DFT results

At the r2SCAN level, BaSrGa2Si2 (P63/mmc, no. 194) shows a per-atom electron population of the occupied Ba(5p) states of 6.0, a barycentre of the filled part of the Ba 5p band referenced to the Fermi energy of -13.84 eV, a per-atom electron population of the occupied Ga(4s) states of 1.1, a barycentre of the filled part of the Ga 4s band referenced to the Fermi energy of -7.53 eV, a per-atom electron population of the occupied Ga(4p) states of 2.7 and a barycentre of the filled part of the Ga 4p band referenced to the Fermi energy of -3.22 eV. At the r2SCAN level, Li2Cr2TiS6 (C2/m, no. 12) shows a magnetization M of 0.0 μB per atom. According to r2SCAN, RhIrO4 (I41md, no. 109) has a volume of 10 Å^3/atom. At the r2SCAN level, BaZnSi3O8 (P-1, no. 2) shows a per-atom electron population of the occupied Ba(5p) states of 5.9, a normalized first moment of the occupied Ba 5p projected density of states about the VBM of -10.34 eV, a per-atom electron population of the occupied Zn(3d) states of 9.9, a normalized first moment of the occupied Zn 3d projected density of states about the VBM of -3.43 eV, a per-atom electron population of the occupied Si(3p) states of 0.9 and a normalized first moment of the occupied Si 3p projected density of states about the VBM of -4.70 eV.